Simulation summary

We ran r²SCAN on the (010) surface plane of Y$_{2}$Sc$_{4}$SiS$_{5}$ (Cmmm) and found that its surface energy γ is 0.64 J m-2.
We ran r²SCAN on the (01$\bar{1}$2) surface plane of Sc$_{3}$Ti$_{4}$N$_{8}$ (R$\bar{3}$m) and found that its surface energy γ is 1.23 J m-2.
When the (110) surface plane of BaTiTeO$_{6}$ (Pmc2$_{1}$) is calculated with r²SCAN+rVV10, the surface energy γ is 1.32 J m-2.
When the (10$\bar{1}$7) surface plane of ZnNi(BO$_{3}$)$_{2}$ (R$\bar{3}$) (spin-restricted) is calculated with r²SCAN, the surface energy γ is 1.28 J m-2.
We ran r²SCAN on the (110) surface plane of Sr$_{2}$Si$_{5}$N$_{8}$ (Cc) (remark: may be polar) and found that its surface energy γ is 2.11 J m-2.
We ran r²SCAN on the (0001) surface plane of LiPd$_{2}$Be$_{15}$ (P$\bar{6}$m2) and found that its surface energy γ is 2.09 J m-2.
When the (001) surface of Bi2O(SeO4)2 (C2/m) is calculated with r²SCAN, the surface energy γ is 0.29 J m-2.
We ran r²SCAN on the (121) surface plane of CuSi$_{2}$BAs$_{4}$ (I$\bar{4}$) and found that its surface energy γ is 0.84 J m-2.
We ran r²SCAN on the (110) surface of NaPb2IO6 (Pa-3) and found that its surface energy γ is 0.59 J m-2.
When the (114) surface plane of Ga$_{4}$SnSb$_{3}$ (I$\bar{4}$2m) is calculated with r²SCAN, the surface energy γ is 0.61 J m-2.
When the (01-18) surface of YSnGeSi6O (R-3m) is calculated with r²SCAN, the surface energy γ is 1.26 J m-2.
When the (301) surface of CuAl2-type Ta2Ni (I4/mcm) (no spin) is calculated with r²SCAN, the surface energy γ is 3.06 J m-2.
We ran PBEsol on the (001) surface plane of Sc$_{4}$SiSe$_{3}$ (I4/mmm) and found that its surface energy γ is 0.69 J m-2.
We ran r²SCAN+rVV10 on the (1$\bar{1}$0) surface plane of Ga$_{3}$OCl$_{5}$ (P$\bar{1}$) and found that its surface energy γ is 0.14 J m-2.
We ran r²SCAN on the (21$\bar{3}$1) surface plane of La$_{3}$Y$_{9}$Sc$_{7}$Ga$_{12}$SbO$_{48}$ (R3) (remark: may be polar) and found that its surface energy γ is 1.59 J m-2.
We ran r²SCAN on the (311) surface of LiAlGe (F-43m) and found that its surface energy γ is 1.10 J m-2.
When the (110) surface plane of Sc$_{6}$O$_{5}$N (C2/m) is calculated with r²SCAN, the surface energy γ is 1.40 J m-2.
When the (01$\bar{1}$8) surface plane of Ti$_{2}$Be$_{2}$C$_{3}$ (R$\bar{3}$m) is calculated with r²SCAN, the surface energy γ is 1.98 J m-2.
We ran r²SCAN on the (012) surface plane of dimolybdenum boride (Mo$_{2}$B) (Fddd) and found that its surface energy γ is 3.22 J m-2.
When the (110) surface of SrCl2F4 (Fddd) is calculated with r²SCAN, the surface energy γ is 0.19 J m-2.
We ran r²SCAN on the (001) surface plane of CaNb$_{5}$In$_{4}$ (P4/mmm) and found that its surface energy γ is 0.56 J m-2.
We ran r²SCAN+rVV10 on the (0001) surface plane of Sb$_{2}$As$_{2}$Te$_{5}$S (R3m) and found that its surface energy γ is 0.17 J m-2.
When the (100) surface of Sn23O44 (P2/m) is calculated with r²SCAN, the surface energy γ is 0.04 J m-2.
When the (110) surface plane of NaGeTe$_{2}$ (P2/c) is calculated with r²SCAN+rVV10, the surface energy γ is 0.37 J m-2.
We ran r²SCAN+rVV10 on the (110) surface plane of Ga$_{2}$TeSe$_{2}$ (Imm2) and found that its surface energy γ is 0.39 J m-2.
When the (103) surface plane of Ir$_{3}$AlGe$_{3}$ (P4$_{1}$2$_{1}$2) is calculated with r²SCAN, the surface energy γ is 1.53 J m-2.
When the (011) surface plane of LuTiTaO$_{6}$ (Pnc2) is calculated with r²SCAN, the surface energy γ is 1.31 J m-2.
We ran r²SCAN on the (110) surface of Ba8Pb2Sn3Sb3O24 (Pm-3m) and found that its surface energy γ is 0.91 J m-2.
When the (001) surface plane of Sn$_{3}$As$_{4}$ (I$\bar{4}$2m) is calculated with r²SCAN+rVV10, the surface energy γ is 0.59 J m-2.
When the (130) surface plane of trifluorosulfonium tetrafluoroborate ((SF$_{3}$)(BF$_{4}$)) (I$\bar{4}$) is calculated with r²SCAN+rVV10 (remark: perhaps lowered by a distortion), the surface energy γ is 0.06 J m-2.
When the (11$\bar{2}$6) surface plane of lead zirconate (PbZrO$_{3}$) (R3m) is calculated with r²SCAN, the surface energy γ is 1.08 J m-2.
We ran PBEsol on the (311) surface plane of LiNbGa$_{2}$ (P4/mmm) and found that its surface energy γ is 1.69 J m-2.